DFT results

According to r2SCAN, Sn₃Ir₄NiLa₂ (P4̄m2) has a principal EFG component V_zz at the La site of 3.69 ×10²¹ V/m², a (V_xx − V_yy)/V_zz at the La site of 0.06, an absolute value of eQV_zz/h at the lanthanum nucleus of 18.4 MHz, a highest ν_NQR(La) of 3.94 MHz, a principal EFG component V_zz at the Ni site of -0.36 ×10²¹ V/m² and a (V_xx − V_yy)/V_zz at the Ni site of 0.00.